First-principles data

According to DFT (PBE), Cd$_{2}$Mg$_{2}$SeTe$_{3}$ (Pmm2) has a hole mass (harmonic mean over directions) of 0.303 m_e.
According to DFT (PBE), CsAuO (Cmcm) (remark: doubtful) has a hole mass (harmonic mean over directions) of 1.987 m_e.
At the DFT (PBE) level, HfZrSiGeO$_{8}$ (P2) (2 + 2 superlattice) shows a hole mass (harmonic mean over directions) of 1.516 m_e.
At the r2SCAN meta-GGA level, Mg$_{3}$Zn$_{3}$S$_{2}$Se$_{4}$ (P$\bar{4}$m2) (1 + 1 superlattice) shows a hole mass (harmonic mean over directions) of 0.525 m_e.